With Stillinger-Weber (force field), we obtain for trigonal HgZn$_{5}$S$_{5}$Se in P3m1, no. 156 (-2.4% [0001] uniaxial strain, lateral dimensions fixed) a strain energy of 5.684 meV per atom and a uniaxial stress (tension positive) of -3.787 GPa.
With PET-MAD-S 1.6 (machine-learned potential), we obtain for monoclinic Pb$_{7}$S$_{5}$Se$_{2}$ in C2/m, no. 12 ((001) in-plane biaxial strain of +3%) a strain energy of 11.99 meV per atom and an avg. in-plane stress (+ = tension) of 2.304 GPa.